First-principles data

hcp Li (P63/mmc), Mg substituting for Li, 1 in 48 by LDA -> substitutional energy -0.15 eV
ordered Mg0.25Zn0.75O (Amm2), Ga substituting for Zn (Ga_Zn) (site 1 of 2), 1/12 substitution by SevenNet-0 (machine-learned potential) -> substitutional energy -0.25 eV
wurtzite zinc selenide, As substituting for Se (As_Se), biaxial ε_∥ = +2% on (0001), doping level 1/18 by PBE -> substitutional energy 2.02 eV
wurtzite beryllium telluride, Bi substituting for Te (Bi_Te), 1/18 substitution by r2SCAN -> substitutional energy 2.54 eV
AlBAs2 (R3m), Si substituting for B (Si_B), 1/7 substitution by rSCAN (remark: doubtful: it includes the strain energy of another functional's geometry) -> substitutional energy -0.02 eV
MgAgAs-type ScAuSn, Sb substituting for Sn (Sb_Sn), 1/8 substitution by PBEsol -> substitutional energy 0.42 eV
HfSn3O8 (P2/m), Ga substituting for Sn (site 2 of 2), 1 in 6 by PBEsol -> substitutional energy 1.75 eV
Cd5S3SeTe (R3m), I substituting for Te, 1 in 4 by MACE-MPA-0+D3(BJ) (machine-learned potential) -> substitutional energy -0.45 eV
TiCuAl3 (P3m1), Ag substituting for Cu, 1 in 6 by PBEsol -> substitutional energy 0.54 eV
ZrSnS4 (Imma), Se substituting for S (next to 1 Sn and 2 Zr), 1 in 16 by PET-OMat-S (machine-learned potential) -> substitutional energy 0.23 eV
MgPtHgSi (P63mc), Al substituting for Hg, 1 in 8 by LDA (remark: doubtful: it includes the strain energy of another functional's geometry) -> substitutional energy 1.25 eV
Nb2CN (Pm), Ta substituting for Nb (Ta_Nb) (site 5 of 8), 1/16 substitution by r2SCAN+rVV10 (remark: doubtful: it includes the strain energy of another functional's geometry) -> substitutional energy -0.07 eV
ordered Cd0.8Zn0.2S0.6Se0.4 (Cm), Cl substituting for S (Cl_S) (site 1 of 3), 1/9 substitution by r2SCAN -> substitutional energy 0.79 eV
InGa2Al2As5 (Imm2), Sn substituting for Ga (site 2 of 2), 1 in 6 by PBEsol (remark: doubtful: it includes the strain energy of another functional's geometry) -> substitutional energy 1.23 eV
Si4Ge3C (P-43m), Mg substituting for Si (Mg_Si), 1/16 substitution by SevenNet-0 (machine-learned potential) -> substitutional energy 0.10 eV
KIF4 (potassium tetrafluoroiodate) (Fmmm), Se substituting for I (Se_I), 1/4 substitution by PET-OMat-S+D3(BJ) (machine-learned potential) -> substitutional energy 0.54 eV
B6P5As (Cm), C substituting for P (C_P) (site 4 of 5), 1/15 substitution by TPSS (remark: doubtful: it includes the strain energy of another functional's geometry) -> substitutional energy 2.13 eV
A15 V3Au (Pm-3n), Ni substituting for Au, 1 in 8 by PET-OMat-S (machine-learned potential) -> substitutional energy -0.33 eV
GeSi2N4 (Pm), Sb substituting for Ge (site 2 of 2), 1 in 4 by MACE-MPA-0 (machine-learned potential) -> substitutional energy 3.21 eV
Ti2MnCo (Fm-3m), W substituting for Ti (W_Ti), 1/16 substitution by MACE-MPA-0 (machine-learned potential) -> substitutional energy 0.71 eV
SnHgSeTe (Pm), Al substituting for Hg (next to 1 Se and 5 Te), under -1.6% of biaxial strain in the (100) plane ({100} on the underlying tetragonal axes), 1 in 8 by LDA (remark: doubtful) -> substitutional energy -0.57 eV
InAl2N2As (I-4m2), Fe substituting for In (Fe_In), 1/5 substitution by PBE (remark: doubtful: it includes the strain energy of another functional's geometry) -> substitutional energy 0.55 eV
ordered Ta0.5Nb0.5C (P-6m2), P substituting for C (P_C) (next to 3 Nb and 2 Ta), 1/16 substitution by PBE -> substitutional energy 1.44 eV
La3Sn4 (P21/m), Ge substituting for Sn (Ge_Sn) (next to 7 La and 2 Sn), 1/16 substitution by PBE -> substitutional energy 0.02 eV